Calculated properties

* H-transfer step from adsorbed CH₃N(CH₂)CH₂CH(CH₃)O to the Ni(111) surface, CH₃N(CH₂)CH₂CH(CH₃)O* → CH₃N(CH)CH₂CH(CH₃)O* + H*: harmonic transition-state theory on RPBE//rev-vdW-DF2 log10 of the forward rate constant in s⁻¹ (200 °C) 6.9, log10 of the forward rate constant in s⁻¹ (300 °C) 8.0, log10 of the forward rate constant in s⁻¹ (400 °C) 8.8, log10 of the backward rate constant in s⁻¹ (300 °C, per site at unit coverages) 4.6
* H-transfer step from adsorbed CH₃CH₂CHCH₂ to the Ir(211) surface, CH₃CH₂CHCH₂* → CH₃CHCHCH₂* + H*: optB88-vdW//rev-vdW-DF2 (remark: not checked against measurements) reaction energy (each species adsorbed separately) -0.77 eV
* CHCC(ads) on Al-terminated CuAl₂(001), θ phase: rev-vdW-DF2 (remark: this method missed its lab check; the surface itself rearranges) formation energy (against CH4(g) and H2(g)) 4.49 eV
* HF adsorbed on hydroxylated monoclinic ZrO2(001), with 7.5 bridging OH per nm², coverage 0.93 per nm², reacted: split into F (on Zr) and H (on O), 1 F-H bond opened: rev-vdW-DF2//r2SCAN+rVV10 (remark: not checked against measurements; other products may be lower) reactive adsorption energy from the gas (negative if exothermic) -1.35 eV
* amorphous phase of In₂O₃, reaction In-O + H2O → In-OH + H-O of one molecule with one In-O bond, at one representative 2.23 Å In–O bond, attacked In coordinated by 6 O, leaving O by 4 In at 101°, 103° and 114° to that bond: r2SCAN+rVV10 (remark: this method missed its lab check on reaction energies; a learned potential made the glass; other bonds change too; the search is unsure in glasses with a metal; includes a lasting rearrangement of the glass) reaction energy (from the free gas and the empty glass, negative if favourable) 0.39 eV
* zinc-blende SiGe (F-43m), vacancy of Si next to interstitial H, an ordered alloy, charge 0, spin 1/2, about Cs symmetry, nucleus: Ge with 3 Si at 2.40 to 2.50 Å and 1 H at 2.75 Å, 3.71 Å from the atom with the most spin, mean of 2 alike: r2SCAN on HSE06 geometries net spin on the atom (in its Voronoi cell) 0.030 electrons
* Ru (P63/mmc), in compression along [2-1-10], other stresses relaxed: r2SCAN meta-GGA (remark: past the first instability in r2SCAN) distance between the Ru-Ru neighbours that the load stretches most (at 14% compressive strain) 2.683 Å, distance between the Ru-Ru neighbours that the load stretches most (at 15.3% compressive strain) 2.723 Å, distance between the Ru-Ru neighbours that the load stretches most (at 16% compressive strain) 2.748 Å, distance between the Ru-Ru neighbours that the load stretches most (at 16.2% compressive strain) 2.757 Å, distance between the Ru-Ru neighbours that the load stretches most (at 16.5% compressive strain) 2.771 Å, distance between the Ru-Ru neighbours that the load stretches most (at 17% compressive strain) 2.796 Å
* amorphous Ta₂O₅ film surface with an areal OH density of 4.7/nm², reaction OH* + BuSH → SBu* + H2O (BuSH = butanethiol), surface cell area 1.27 nm², p = 10 Pa: transition-state theory on ωB97M-V//r2SCAN+rVV10 (remark: r2SCAN+rVV10 missed its lab check on sticking probabilities; a lower path may exist; one patch of a glass that a learned potential made; the slab has a lower form) Arrhenius activation energy of the reaction from the adsorbed state (250 °C) 1.24 eV, log10 of the rate constant of the reaction from the adsorbed state in s⁻¹ (250 °C) 0.4, log10 of the reverse rate constant in s⁻¹ (250 °C) 5.6, log10 of the reaction probability per collision (250 °C) -6.3
* GaN (gallium mononitride), H at an interstitial site adjacent to Al replacing Ga (Hᵢ–Al_Ga), charge +1, atom: N with 1 H at 1.01 Å, 1 Al at 1.90 Å and 2 Ga at 1.96 to 1.97 Å, 1.0 Å from the defect: r2SCAN ΔSCF (remark: such values missed their lab check) core-level N 1s binding-energy shift (relative to the perfect crystal) 1.28 eV, initial-state part of the N 1s shift (relative to the perfect crystal) 0.74 eV, final-state (screening) part of the N 1s shift (relative to the perfect crystal) 0.54 eV
* orthorhombic NiSi (nickel monosilicide) (Pnma, No. 62), Ni randomly substituted for Si, Si-site fraction 24%, overall site fraction 12.0/100: LDA on PBEsol geometries (remark: the lattice partly rebuilt itself on relaxing; a cell changed shape, which a film might not allow) density of states at the Fermi level 0.45 states/(eV atom)
* a-In–Ga–Zn–O with cation ratio In:Ga:Zn = 2:1:1, O atom (neighbours Ga at 1.84 Å (which has 4 O), Zn at 2.19 Å (4 O), In at 2.26 Å (5 O), In at 2.35 Å (5 O); 2.91 Å from the defect) at an O vacancy (charge 0; the missing O was bonded to 2 In, 1 Ga and 1 Zn; nearest metals Ga at 1.7 Å, In at 2.0 Å, In at 2.2 Å, Zn at 2.2 Å and Zn at 3.1 Å), broadening of 1 eV, energy axis shifted so the ZnO peak matches experiment: r2SCAN with half a core hole (remark: not checked against measurements; a learned potential made the glass; it may ionize in a larger cell) peak cross-section of the O K-edge absorption (1st of 2 peaks) 1.18 Mb, peak cross-section of the O K-edge absorption (2nd of 2 peaks) 0.85 Mb
* reaction 3/2 RhSi(s) + Rh(C2H4)2Cp(g) → 1/2 Rh5Si3(s) + 23/4 C(s) + 13/4 CH4(g): r2SCAN+rVV10//rev-vdW-DF2 (remark: this method missed its lab check, putting depositions too far uphill) electronic reaction energy -5.41 eV, reaction free energy with each gas at 1 bar (200 °C) -6.74 eV, reaction free energy with each gas at 1 bar (300 °C) -7.00 eV, reaction free energy with each gas at 1 bar (400 °C) -7.24 eV